According to DFT-r2SCAN, Ruddlesden-Popper Sr2ZrO4 (#139) has a density of 5.051 g/cc, a mean nearest-neighbor separation of 2.172 angstrom, a lattice constant a of 4.123 angstrom, a unit-cell edge length c of 12.78 angstrom and an avg. NN distance at the Zr site (6 neighbors) of 2.078 angstrom.
At the DFT-PBEsol level, HfVO4 (#119) shows a density of 6.560 g/cc, a mean nearest-neighbor separation of 1.955 angstrom, a lattice constant a of 3.860 angstrom, a unit-cell edge length c of 9.969 angstrom and an avg. NN distance at the V site (6 neighbors) of 1.950 angstrom.
According to PBE+D3(BJ), AgAsNF (#160) has a density of 6.640 g/cc, a mean nearest-neighbor separation of 2.223 angstrom, a lattice constant a of 3.054 angstrom, a unit-cell edge length c of 20.05 angstrom and an avg. NN distance at the Ag site (3 neighbors) of 2.410 angstrom.
According to DFT-PBE, Zn3Ge3P4I4 (#44) has a density of 4.640 g/cc, a mean nearest-neighbor separation of 2.583 angstrom, a lattice constant a of 7.861 angstrom, a b-axis length of 8.026 angstrom, a unit-cell edge length c of 11.86 angstrom and an average distance from the I site to its first coordination shell of 3.047 angstrom.
At the DFT-PBEsol level, C15 YIr2 (Fd-3m) (+1% biaxial strain in the (001) plane) shows a density of 14.81 g/cc, a mean nearest-neighbor separation of 2.794 angstrom, a shortest center-to-vertex distance in the Ir coordination polyhedron of 2.649 angstrom, a maximum first-shell bond length around iridium of 2.676 angstrom and a strain perpendicular to the (001) plane of -1.043 %.
At the PBE+D3(BJ) level, ZnSe2 (#164) shows a density of 6.327 g/cc, a mean nearest-neighbor separation of 2.577 angstrom, a lattice constant a of 3.784 angstrom, a unit-cell edge length c of 4.726 angstrom and a minimum nearest-neighbour distance for Zn of 2.577 angstrom.
At the DFT-PBE level, TiFe6Si6 (#65) (remark: doubtful) shows a density of 5.791 g/cc, a mean nearest-neighbor separation of 2.417 angstrom, a lattice constant a of 4.857 angstrom, a b-axis length of 8.415 angstrom, a unit-cell edge length c of 7.738 angstrom and an avg. NN distance at the Ti site (20 neighbors) of 2.968 angstrom.
According to DFT-PBEsol, CoB (#194) has a density of 7.284 g/cc, a mean nearest-neighbor separation of 1.955 angstrom, a lattice constant a of 3.129 angstrom, a unit-cell edge length c of 3.750 angstrom and an avg. NN distance at the Co site (6 neighbors) of 2.035 angstrom. Experiment gives CoB (orthorhombic, Pnma) a density of 7.25 g/cm³.